Computed values

crystal, space group, system, functional, EA [eV]
LaSO, Cmce, "(110) facet, slab thickness = 10.7 Å", PBEsol, 1.78
Cs3RbNa2As2, P3m1, "(11-20) facet, slab thickness = 13.5 Å", PBEsol, 2.42
Rb2SrSn2Se4, C2/m, "(010) surface, 8.4 Å film", HISS, 2.48
In2Te5, C2/m, "isolated sheet, 1L", HISS, 3.70
SrSiO3, Pna2_1, "(010) facet, slab thickness = 11.3 Å", HLE17, 1.76
RbHgF2Br, P2_1/m, "(010) facet, slab thickness = 4.8 Å", PBEsol, 3.37
Cd2HgS3, Cmc2_1, "(010) facet, slab thickness = 10.8 Å", HSE06, 4.30
MgCdZnS3, P63mc, "(10-10) surface, 6.9 Å film", LDA, 4.08